Computed values

Si-Si bond oxidation by H<sub>2</sub>O<sub>2</sub> in water (silicon cluster model SiH(SiH<sub>3</sub>)F-SiH<sub>3</sub>), 3 extra explicit H2O, [etchant] = 1 M, multistep oxidation pathway
functional: LC-ωPBE-D3(BJ)/SMD//B3LYP-D4
remark: this method missed its lab check; the change with temperature is unreliable
common logarithm of the transition-state theory (TST) rate per bond per second in 1 molar etchant at 80 °C: -1.8

tetragonal (P42/nmc) Hf0.5Zr0.5O2 with Ga on 12.5% of the cation sites and Ta on 12.5% of the cation sites, stress-free, one quasi-random Hf12Zr12Ga4Ta4O64 cell
functional: r2SCAN meta-GGA
remark: the same calculation in r2SCAN+rVV10 missed its lab check; the tetragonal cell has distorted in this method
energy referenced to the polar Pca21 structure: -14.0 meV per formula unit

dissociative (e,2e) ionization of gas-phase P(SiH<sub>3</sub>)<sub>3</sub> to SiH<sub>3</sub>⁺ and neutral P(SiH<sub>3</sub>)<sub>2</sub>
functional: CCSD(T)//ωB97X-D3(BJ)
remark: not checked against measurements
thermochemical reaction threshold ΔE(0 K): 11.23 eV

reaction Ti(CH3)CpCl2* + H* → TiCpCl2* + CH4* on Al-terminated γ-TiAl(110)
functional: RPBE//rev-vdW-DF2
remark: the barrier may be far too high, as the path may not begin at the reactant's lowest pose
E<sub>TS</sub> − E<sub>IS</sub>, with the reactants adsorbed separately as the initial state: 1.25 eV

InGaZnO<sub>4</sub> in a low-density amorphous state at 5.24 g/cm³, O atom (bonded to 1 In, 1 Ga and 1 Zn; 2.14 Å from the defect) at interstitial H (charge +1; as a hydroxyl; nearest metals In at 2.8 Å, Zn at 2.9 Å, In at 3.0 Å, Zn at 3.0 Å and In at 3.1 Å)
functional: LAK on r2SCAN geometries
remark: such values missed their lab check; a learned potential made the glass; includes a lasting rearrangement of the glass
C_Q(¹⁷O): 4.44 MHz

clean NiSi(010) surface (indexed in Pnma with b as the shortest axis), O atom (bonded to 2 H, and to Si of the surface) of intact adsorbed H2O, areal coverage of 0.89 per square nanometer
functional: r2SCAN ΔSCF on r2SCAN+rVV10 geometries
remark: its lab check passed, but had no case like this; the thin slab distorts; the surface is metastable, as it has a lower form
O 1s core-level binding energy relative to E<sub>F</sub> (calibrated against one experimental peak): 534.27 eV

AlCu (space group C2/m), Cu randomly substituted for Al, 12.0 defects per 100 lattice sites, i.e. 24% of the Al sublattice, static lattice, directionally averaged
functional: PBEsol + Kubo-Greenwood
remark: not checked against measurements; a cell changed shape, which a film might not allow
ρ<sub>res</sub>: 21.4 μΩ·cm
ρ<sub>res</sub>/c (c = defect concentration): 1.8 μΩ cm per % of sites

Be and Sn co-doped wurtzite GaN (4.17% and 4.17% of cation sites, respectively), 0 GPa, Ga<sub>44</sub>Be<sub>2</sub>Sn<sub>2</sub>N<sub>48</sub> quasirandom supercell, single configuration
functional: r2SCAN meta-GGA
remark: not checked against measurements
longitudinal acoustic velocity along c (open circuit): 8.07 km/s

bare Mo(110), butanal adsorbed, 1.12 nm² cell
functional: transition-state theory on rev-vdW-DF2//r2SCAN+rVV10
remark: this method missed its lab check on desorption
Arrhenius activation energy of molecular desorption at 250 °C: 2.29 eV
log10 k<sub>des</sub> (k<sub>des</sub> in s⁻¹) for desorption of the intact molecule at 150 °C: -8.6
log10 k<sub>des</sub> (k<sub>des</sub> in s⁻¹) for desorption of the intact molecule at 250 °C: -3.4
log10 k<sub>des</sub> (k<sub>des</sub> in s⁻¹) for desorption of the intact molecule at 350 °C: 0.1
log10 k<sub>des</sub> (k<sub>des</sub> in s⁻¹) for desorption of the intact molecule at 450 °C: 2.7

the Σ27 (552)[1-10] symmetric tilt grain boundary in CsCl-type RhAl
functional: RPBE
remark: not checked against measurements
work of separation (W<sub>sep</sub>): 2.33 J/m²

α-cristobalite SiO<sub>2</sub>(101) slab with single (Q3) silanols at a coverage of 4.9 nm⁻², C atom (in a molecule with no bond to the surface; bonded to H and 2 O) of intact adsorbed HCOOH, areal coverage of 0.61 per square nanometer
functional: r2SCAN on r2SCAN+rVV10 geometries
net Bader charge of the carbon atom in the ground state: 1.67 e

a-In-Ga-Zn-O (In:Ga:Zn = 1:3:6) containing an H_i defect, two H–Zn bonds (1.65 Å, 1.70 Å), first O neighbour of H at 2.32 Å, defect in the -1 charge state
functional: r2SCAN meta-GGA
remark: a learned potential made the glass; this method's wavenumbers just missed their lab check
highest harmonic vibrational frequency of H: 1446 1/cm
net charge on H by Bader partitioning: -0.40 e

tantalum nickel sulfide (Ta<sub>2</sub>NiS<sub>5</sub>) (space group Cmcm), r²SCAN geometry, a < b < c setting
functional: r2SCAN + Boltzmann transport with a constant relaxation time
remark: this method missed its lab check on Hall coefficients for a constant mean free path; without dispersion, so weakly bound layers or chains may lie too far apart; its Fermi surface is small, so slight doping could change this greatly; it has a gap, or nearly one, in some functional, so may be no metal; the mean Hall coefficient's sign depends on the scattering that is assumed; so anisotropic that a polycrystal's value can lie far from the mean; numerically unsure, as it hardly conducts in one direction
ordinary low-field Hall coefficient R<sub>H</sub> for B ∥ a at 295 K (negative for electrons): 84.8 ×10⁻¹⁰ m³/C
low-field ordinary Hall constant at 295 K for a field applied along the b direction (positive if hole-like): 508 ×10⁻¹⁰ m³/C
low-field ordinary Hall coeff. (295 K, B ∥ c, n-type negative): -364 ×10⁻¹⁰ m³/C
directional mean of the ordinary Hall coefficient for ω<sub>cτ</sub> ≪ 1 at 295 K (R<sub>H</sub> < 0 for electrons): 76.2 ×10⁻¹⁰ m³/C

splitting of chemisorbed SiClF<sub>2</sub> into adsorbed SiClF and a fluorine adatom on Si-terminated NbSi<sub>2</sub>(10-12)
functional: harmonic transition-state theory on RPBE//rev-vdW-DF2
log10 of the forward rate constant in s⁻¹ at 200 °C: 11.3
log10 of the forward rate constant in s⁻¹ at 300 °C: 11.6
log10 of the forward rate constant in s⁻¹ at 400 °C: 11.7
log10 of the reverse rate constant in s⁻¹ at 300 °C, per site at unit coverages: 12.6

one Mo atom on a substrate-free 1H-MoS<sub>2</sub> single layer with an isolated S vacancy in the upper atomic plane of S
functional: rev-vdW-DF2 on r2SCAN+rVV10 geometries
remark: the same calculation in r2SCAN+rVV10 missed its lab check
binding energy at the most stable site, relative to the free atom (positive = bound): 4.24 eV
energy at the penetration transition state, referenced to the free atom: -0.90 eV
energy change from an adatom on the pristine sheet to the most stable site: -2.53 eV
energy change from an adatom on the pristine sheet to the transition state for crossing the sheet: 0.81 eV

monoclinic (P21/c) Hf0.5Zr0.5O2 with In on 18.8% of the cation sites and compensating vacancies on 4.69% of the O sites, stress-free, one quasi-random Hf13Zr13In6O61 cell
functional: DFT-LDA
mean static dielectric constant at fixed strain: 17.1
lowest principal static κ at fixed strain: 14.8
intermediate principal value of the clamped static dielectric tensor: 17.7
largest principal static dielectric constant at fixed strain: 19.0